Crystal & Space group & Method & B$_0$ [GPa] & measured \\
\hline
ZrSi$_5$C$_2$Ge$_4$ & No. 8 & PET-OMat-S (machine-learned potential) & 88 & - \\
Ag$_3$Cu$_3$SnSb & No. 25 & PET-OMAD-S (machine-learned potential) & 99 & - \\
RbSb$_2$ & No. 227 & PET-OMAD-S (machine-learned potential) & 35 & - \\
fcc Cu & - & PBE+rVV10L & 146 & bulk modulus = 131 GPa (approximate) \\